Formula & Space group & Case & Theory & Result \\
\hline
rhombohedral ordered In$_{0.2}$Ga$_{0.2}$Al$_{0.6}$N & R3m & +3% biaxial strain in the (0001) plane, other dimensions held & r2SCAN & average nearest-neighbor distance 1.937 angstrom; shortest Ga–neighbor distance in the first coordination shell 1.975 angstrom; longest Ga bond length in the first coordination shell 2.007 angstrom \\
TiVMoRu & F-43m & on the lattice of TiVMoCo & r2SCAN & average nearest-neighbor distance 2.597 angstrom; mean bond length between the Ru site and its 8 nearest neighbours 2.597 angstrom \\
RbKS5 & Cm & on the lattice of RbKSe5 & PBEsol & average nearest-neighbor distance 2.412 angstrom; average distance from the S site to its first coordination shell 2.483 angstrom \\
tetragonal germanium disulfide & P4$_{2}$/nmc & +2.4% shear strain between [100] and [001] & r²SCAN+D3(BJ) & average nearest-neighbor distance 2.232 angstrom; shortest S–neighbor distance in the first coordination shell 2.232 angstrom; longest S bond length in the first coordination shell 2.234 angstrom \\